Simulation summary

[GGA-PBEsol] Na2ThAg2Se4 in C2/m: E_form = -1.0 eV atom⁻¹
[LDA] Ba4Sn3GeO12 in No. 1 (remark: doubtful: it includes the strain energy of another functional's geometry): E_form = -2.5 eV atom⁻¹
[r²SCAN] YLu2Au5 in No. 38: E_form = -0.9 eV atom⁻¹
[GGA-PBEsol] Sc4Li3AgSe8 in No. 82: E_form = -1.4 eV atom⁻¹
[r²SCAN] Ti4Pd4Au3 in I4/mmm: E_form = -0.6 eV atom⁻¹
[HSE] Cu2HfS2Se in No. 12: E_form = -1.0 eV atom⁻¹
[HSE] La6Pt4NiAuIn6 in No. 189: E_form = -1.0 eV atom⁻¹
[r2SCAN+D3(BJ)-ATM] V2Ti2O7 in No. 12 (remark: doubtful: it includes the strain energy of another functional's geometry): E_form = -2.9 eV atom⁻¹
[GGA-PBEsol] Ag5Te2Se in C2/c: E_form = 0.0 eV atom⁻¹
[r2SCAN+D4] Cs2Cd2OSe2 in No. 12: E_form = -1.2 eV atom⁻¹
[SCAN+rVV10] Mo3Si5C8 in No. 160 (remark: doubtful: it includes the strain energy of another functional's geometry): E_form = 0.1 eV atom⁻¹
[GGA-PBEsol] Hf3Se in No. 82: E_form = -0.6 eV atom⁻¹
[HSE] Ni6Au2Sn9Pb3 in No. 6 (remark: doubtful: it includes the strain energy of another functional's geometry): E_form = -0.1 eV atom⁻¹
[r²SCAN] Au2Ag7Ga2 in No. 12 (remark: doubtful: it includes the strain energy of another functional's geometry): E_form = 0.0 eV atom⁻¹
[MS0] Ti6SiC2N2 in C2/m (remark: doubtful: it includes the strain energy of another functional's geometry): E_form = -1.0 eV atom⁻¹
[GGA-PBEsol] La4PdPSe2 in No. 10: E_form = -1.5 eV atom⁻¹